First-principles data

PBEsol run on AgBa₄Rh₂ in I4̄2d, #122, indium replacing silver, 1 of 4 replaced (remark: doubtful) finished: substitution energy E_sub = 0.24 eV
PBEsol run on (101) CoMn₈ surface in I4/mmm, #139, d_slab = 9.4 Å (remark: doubtful: the cells may be in different spin or electronic states, so their differences needn't come from the stated change) finished: mean density of states in a window of roughly ±0.2 eV centred on EF = 1.374 states/eV per atom
PBEsol run on Mg2ZnN2 in C2/m finished: E_f = -0.51 eV/atom
TASK run on Ta3MnRu2, (110) film, about 9 Å thick (remark: doubtful) finished: mean density of states in a window of roughly ±0.2 eV centred on EF = 0.633 states/eV per atom
MACE-MPA-0 (machine-learned potential) run on NbCoGe in P63mc, (11-20) surface, 4.0 Å film finished: surface energy = 1.94 J/m2
HISS run on CrFeNbTa in P4mm, #99 finished: mean density of states in a window of roughly ±0.2 eV centred on EF = 0.452 states/eV per atom, spin polarization around the Fermi energy = -6.54 %, largest single-site spin moment (m_max) = 2.474 Bohr magnetons
HSE06 run on (110) Al₂Ru₃Ta surface in P4/mmm, #123, d_slab = 4.3 Å finished: mean density of states in a window of roughly ±0.2 eV centred on EF = 0.715 states/eV per atom
r2SCAN run on AlGa₂P₂Sb in Cm, #8 finished: V/N = 22.9 Å³ per atom